Calculated properties

- BeZnO2 (space group #8): GGA-PBE average bond length from Be to its 4 closest atoms 1.684 Å, average bond length from Zn to its 4 closest atoms 1.997 Å